Computed values

When monoclinic AlIn2PAs2 (space group Cm) is calculated with hybrid DFT (HSE06), the formation energy is -0.45 eV/atom.
We ran rev-vdW-DF2 on rhombohedral Al2RaBr6 (space group R3) (remark: doubtful: it includes the strain energy of another functional's geometry) and found that its formation energy is -1.58 eV/atom.
We ran PET-MAD-S 1.6 (machine-learned potential) on ScZr2Al (space group I4/mmm) and found that its formation energy is -0.23 eV/atom.
We ran mBEEF on cubic CaNaRb2F6 (space group Fm-3m) and found that its formation energy is -2.99 eV/atom.